According to LDA, TaP2 (space group P6/mmm) has a mean density of states in a window of roughly ±0.2 eV centred on EF of 0.623 states/eV per atom and a Fermi-surface average of vF of 6.580 10⁵ m/s.

At the PBEsol level, the Au-Ag-Zn compound Au2AgZn (space group P4/mmm) (at p = 16 GPa) shows a mean density of states in a window of roughly ±0.2 eV centred on EF of 0.257 states/eV per atom and a Fermi-surface average of vF of 12.13 10⁵ m/s.

At the PBEsol+SOC level, the Ru-Co-Ni compound Ru2Co2Ni (space group P2/m) (-3% (001) biaxial strain, out-of-plane dimension fixed) shows a mean density of states in a window of roughly ±0.2 eV centred on EF of 1.247 states/eV per atom, a largest single-site spin moment (m_max) of 1.678 μB and a maximum absolute local orbital moment of 0.073 μB.

According to HSE06, RbAgAsCl6 (space group C2) (remark: doubtful: the average over energy may be far from the value at the Fermi level itself, and can even change the other way) has a mean density of states in a window of roughly ±0.2 eV centred on EF of 0.523 states/eV per atom.